Ca2AlGeAs [P-1], neutral As vacancy, 30-atom cell by LAK -> calculated ε(lowest unoccupied) − ε(highest occupied) 0.000 eV
RhGeTe [Pbca, #61], Bi substitutional on Te (BiTe), sublattice concentration 1/8 by HSE -> calculated ε(lowest unoccupied) − ε(highest occupied) 0.000 eV
In₅AlAs₆ [P3m1, #156], neutral In vacancy (VIn) (site 4 of 5), 36 atoms/cell by GGA-PBEsol -> calculated ε(lowest unoccupied) − ε(highest occupied) 0.000 eV
PrC₃O₆H₃ [R3m, #160] by HSE -> calculated ε(lowest unoccupied) − ε(highest occupied) 5.085 eV, maximum spin magnetic moment on a single atom 1.896 Bohr magnetons
Cs₃CuF₆ [P-1, #2] by PBE0 -> calculated ε(lowest unoccupied) − ε(highest occupied) 4.503 eV, maximum spin magnetic moment on a single atom 1.212 Bohr magnetons
CaSn₃S₄ [Cmmm, #65], As substitutional on S (AsS) (next to 2 Ca and 4 Sn), sublattice concentration 1/16 by HSE -> calculated ε(lowest unoccupied) − ε(highest occupied) 0.000 eV
ScIn7N8 [C2/m], As substituting for N (site 1 of 4), 1 in 16 by vdW-DF-cx -> calculated ε(lowest unoccupied) − ε(highest occupied) 0.000 eV
Ge₂Sb₄SeTe₇ [Pm, #6], I substitutional on Te (ITe) (site 2 of 7), sublattice concentration 1/14 by DFT-LDA -> calculated ε(lowest unoccupied) − ε(highest occupied) 0.000 eV
Ta4Nb3N7 [P-6m2], C substituting for N (site 4 of 4), 14.3% C by r²SCAN -> calculated ε(lowest unoccupied) − ε(highest occupied) 0.000 eV
InAl₅P₅Sb [Cm, #8], neutral P vacancy (VP) (site 3 of 5), 36 atoms/cell by r²SCAN -> calculated ε(lowest unoccupied) − ε(highest occupied) 0.023 eV
chalcopyrite cadmium tin diarsenide [I-42d, #122], Co substitutional on Cd (CoCd), sublattice concentration 1/8 by HSE -> calculated ε(lowest unoccupied) − ε(highest occupied) 0.000 eV
coesite (SiO2) [C2/c], V substituting for Si (site 2 of 2), 1 in 8 by r²SCAN -> calculated ε(lowest unoccupied) − ε(highest occupied) 0.729 eV